Simulation summary

VS2 in P-62c was studied in HSE06, where its calculated electronic band gap equals 0.86 eV.
Rb$_8$Al$_8$O$_{15}$(O$_2$) in P1, #1 was studied in HSE06, where its calculated electronic band gap equals 5.58 eV.
Within r2SCAN, YNiIn$_2$ in Cmcm, #63 is found to have a calculated electronic band gap of 0.00 eV.
HfZrRu2 in Fm-3m was studied in r2SCAN, where its calculated electronic band gap equals 0.00 eV.